Computed values

Crystal  Symmetry  Method  E<sub>form</sub> [eV atom⁻¹]
La<sub>2</sub>TaON<sub>3</sub>  I4mm, no. 107  r²SCAN  -2.11
Na<sub>2</sub>ZnSiSe<sub>4</sub>  I-4, no. 82  r²SCAN+rVV10  -0.94
Na<sub>2</sub>SrBe<sub>2</sub>H<sub>8</sub>  R-3m, no. 166  r²SCAN+rVV10  -0.41
Pb4As3  R-3m  r²SCAN+rVV10  -0.09